r2SCAN predicts that SnRh2Ca2 (C2/c) has a d_NN(Rh–Rh) of 2.54 angstrom, a minimum Rh–Sn interatomic distance of 2.64 angstrom and a minimum Ca–Rh interatomic distance of 3.02 angstrom.
r2SCAN gives Hg4CsI (F-43m) a d_NN(Hg–Hg) of 3.32 angstrom, a minimum Hg–I interatomic distance of 3.94 angstrom and a minimum Cs–Hg interatomic distance of 3.95 angstrom.